Computed values

Formula; Space group; System; Method; Remark; Result
Fe5Ge; P-3m1; -; SevenNet-0 (machine-learned potential); -; lowest optical phonon at the zone centre (negative if imaginary) 120.8 cm⁻¹
CuNi5Se8; F-43m; Sn substituting for Ni (4-fold site), 20% Sn; r²SCAN; -; density of states within about 0.4 eV of the Fermi level 0.600 states/eV per atom
alpha-USi2(100) surface; -; 7.7 Å film; HSEsol; doubtful: it includes the strain energy of another functional's geometry; surface energy 1.8 J/m2
Tl2Sn2S3; C2/c; gallium substituting for tin (Ga_Sn), 1 in 8; HSE; -; "calculated widest gap near the Fermi level 1.084 eV; calculated gap between filled and empty levels 0.000 eV"